According to r2SCAN+rVV10, SiH3(NiPr2) adsorbed on α-cristobalite SiO2(101) with 4.9 single silanols per nm² (coverage 0.61 per nm², intact) has an adsorbate net charge from Bader analysis of 0.09 e and a vacuum level shift upon adsorption of -0.49 eV.
At the ωB97M-V//ωB97X-D3(BJ) level, gaseous Bi(OtBu)⁻ (anion of: (tert-butoxo)bismuth) shows a ground-state multiplicity of 2.